Simulation summary

S on Ge's site next to Si on Ge's site in diamond-cubic Ge (space group Fd-3m) (at the measured lattice, charge +1, spin 1/2, about Cs symmetry, nucleus: Ge with 4 Ge at 2.42 to 2.44 Å, 2.42 Å from the atom with the most spin) was studied in HSE06 (remark: the isotropic part lacks core polarization), where its isotropic component of the germanium-73 hyperfine tensor equals -0.01 MHz and its anisotropic ⁷³Ge hyperfine coupling constant b (A∥ = a + 2b) equals -1.43 MHz.

Within PBEsol (partly with r2SCAN force constants) + T-matrix, a Li dopant on a Ga site in wurtzite GaN (space group P63mc, No. 186) (q = -2) (remark: not checked against measurements; the defect's scattering is probably a little low; a charged defect's resonance can depend on the cell's size) is found to have a ν_res, lowest resonant scattering frequency of phonons, sharp or broad, from phase shifts of 7.5 THz.

A Ga atom (bonded to 4 O; 2.70 Å from the defect) at an O vacancy holding one H (charge -1; as H on metal; the missing O was bonded to 3 Ga; nearest metals Ga at 1.8 Å, Ga at 1.8 Å, Ga at 1.9 Å, Zn at 3.6 Å and Ga at 3.6 Å) in amorphous Ga-Zn oxide (Ga:Zn = 5:1) was studied in LAK on r2SCAN geometries (remark: such values missed their lab check; a learned potential made the glass; metals trap two of the electrons), where its ⁷¹Ga QCC (C_Q) equals 19.5 MHz.

Within ωB97M-V/SMD//B3LYP-D4, Si–Ge bond cleavage in SiH3-GeH3 (a cluster model of SiGe) by aqueous F⁻ in the presence of NH4⁺ (microsolvated by 3 additional H2O, c(preassociated etchant) = 1 mol/L, associative path) (remark: this method missed its lab check) is found to have an E_elec(RC) rel. to isolated reactants of -22.4 kJ/mol, an electronic energy ΔE of the first TS (formation of the silicon-fluorine bond) with the isolated reactants as zero of 11.4 kJ/mol, an electronic energy of adduct IM1 with respect to the separated reactants of -10.2 kJ/mol, a ΔEel(separated reactants → IM2, bond broken and new group on the central atom) of 10.2 kJ/mol, a third-intermediate electronic energy relative to separated reactants, after bond scission with a new group on the centre of 8.6 kJ/mol and a TS4 electronic energy for the H-transfer step referenced to the reactants at infinite separation of 29.2 kJ/mol.

IrF6 adsorbed on Al/Ir-terminated IrAl(110) precovered with 2.9 CH3CH(CH2)CH3 per nm² (1.02 nm² cell) was studied in rev-vdW-DF2, where its net Bader charge of the adsorbate equals -2.35 e, its adsorption-induced work function change equals 1.14 eV and its harmonic ν_max of the adsorbate equals 600 cm^-1.

Within LAK on r2SCAN geometries, a Zn atom (bonded to 4 O; 3.33 Å from the defect) at an O vacancy (charge +2; the missing O was bonded to 3 Zn; nearest metals Zn at 2.1 Å, Zn at 2.7 Å, Zn at 2.7 Å, Ga at 3.2 Å and Zn at 3.3 Å) in non-crystalline Ga-Zn oxide of metal composition Ga:Zn = 1:2 (remark: such values missed their lab check; a learned potential made the glass; includes a lasting rearrangement of the glass) is found to have a ⁶⁷Zn quadrupole coupling C_Q (eQV_zz/h) of 21.2 MHz.

A S dopant on a Si site in 4H-CSi (space group P63mc, No. 186) (4H polytype, charge state +2, C_3v symmetry) was studied in r2SCAN, where its average distance between the defect S atom and 4 neighboring C atoms equals 1.801 Å and its net spin magnetic moment equals 0 μ_B.

diffusion of the pair of substitutional Cl and a vacancy on Si sites in bulk tetragonal MoSi2 was studied in RPBE (remark: the same calculation in r2SCAN missed its lab check), where its activation energy for migration equals 1.37 eV.

An O atom (neighbours In at 2.10 Å (which has 5 O), In at 2.26 Å (6 O), In at 2.27 Å (6 O), In at 2.35 Å (6 O)) in amorphous In2O3 (quenched structure 7, no defects, broadening of 1 eV, energy axis shifted so the ZnO peak matches experiment) was studied in r2SCAN with a full core hole (remark: not checked against measurements; a learned potential made the glass), where its X-ray absorption cross-section σ at O K-edge peak 1 of 3 equals 1.17 Mb, its oxygen K-edge photoabsorption cross section at peak 2 of 3 equals 0.59 Mb and its σ_peak (O K-edge XAS, peak 3 of 3) equals 0.85 Mb.

Within PBEsol, Mg at the coincidence interface of Cu(111) with C-terminated 3C-SiC(-1-1-1) (one solute atom per 0.72 nm², matched at 13:9 surface cells, rotated by 13.9°, SiC strained by -1.4% and -1.4%) (remark: not checked against measurements; an idealized interface, with no sites tried inside the SiC) is found to have an impurity segregation energy from substitutional solution in bulk copper, energetically most favourable site (negative if bound) of -0.97 eV.

Within LAK on r2SCAN geometries, O-doped 3C-SiC (F-43m, 7.6×10²⁰ cm⁻³, 1.56% of Si sites substituted) (host at its undoped r2SCAN lattice constants, regularly spaced neutral dopants with local mm2 symmetry, without spin-orbit effects) (remark: not checked against measurements) is found to have a calculated average energy of the lowest majority-spin dopant band in the gap above the VB edge of 0.15 eV, a calculated lowest majority-spin in-gap impurity band, lower edge relative to the valence band maximum of 0.04 eV, a calculated upper edge of the lowest impurity band for majority spin in the forbidden gap relative to the valence-band top of 0.25 eV, an occupancy f of the lowest majority-spin impurity band (IB) in the gap of 100 %, a share on O of the lowest majority-spin impurity band in the gap of 16 % and a percentage of the lowest majority-spin in-gap impurity band on the neighbors of O of 41 %.

Si-O hydrolysis of SiF3-OAl(OH)2(H2O)(aq) by H2O (Al silicate cluster) (associative mechanism, in pure water, 3 extra water molecules treated explicitly) was studied in LC-ωPBE-D3(BJ)/SMD//B3LYP-D4 (remark: this method missed its lab check; the change with temperature is unreliable; the metal has fewer neighbors than in many solids, so may react far more easily than its film; the metal may hold too few waters; forms with a further bridge, which can be much lower, were left out), where its log10 of the Eyring rate constant per bond (s⁻¹) in pure water at 80 °C equals 6.0 and its log10 of the Eyring rate constant per bond (s⁻¹) in pure water at 160 °C equals 6.6.

an extra titanium atom in amorphous SiOₓ where x = 1.5 (in charge state +2, EF = (E_VBM + E_CBM)/2, averaged over the most favourable site per cell) was studied in HSE06 on r2SCAN geometries (remark: not checked against measurements; the glass is a bond-switching model; the glass settled further in some cells), where its incorporation energy relative to an isolated Ti atom equals -1.89 eV.

an MFM capacitor at V = 0 (film: Pca21 ZrO2 (001), both electrodes: Mo (110)) (8 cation planes thick, electrodes of bcc molybdenum strained to match the film, sharp single-domain model, polarization counted from cubic fluorite, 1/2 O removed and 1/2 F added for every outermost cation at the top interface, polarized toward the top interface) was studied in RPBE on r2SCAN+rVV10 geometries (remark: not checked against measurements; includes any change in the interface's reconstruction), where its energy change from the stoichiometric interface (relative to O2 and F2 at 0 K, uncorrected) equals 0.07 eV per O replaced.

Within PBEsol, Ru substituting for Si at the coincidence interface of Si-terminated CoSi2(111) with Ti(0001) (one solute atom per 0.86 nm², matched at 7:12 surface cells, rotated by 10.9°, Ti strained by -2.2% and -2.2%) (remark: the same calculation in r2SCAN missed its lab check; an idealized interface, with no sites tried inside the Ti; the partner has distorted; a lower, rearranged form isn't counted; the interface was relaxed in a higher electronic state; the conductor would break within itself first) is found to have a Rice-Wang strengthening energy per solute atom (positive = strengthening, negative = embrittling), solute remaining on the CoSi2 surface of -0.68 eV.

Within r2SCAN, a defect pair of a Zr dopant on an Y site and a missing Y atom in cubic O3Y2 (lowest-energy structure taken separately for each charge) (remark: not checked against measurements) is found to have a lowest of the three principal elastic dipole components, charge -2, Fermi level pinned to the VBM (positive = lattice dilation) of -2.3 eV, a middle of the three eigenvalues of the elastic dipole P, charge state q = -2, Fermi level pinned at the VBM, P > 0 for expansion of 1.1 eV and a maximum eigenvalue of the elastic dipole tensor Pij for q = -2 and EF = E_VBM (positive = expansive) of 9.7 eV.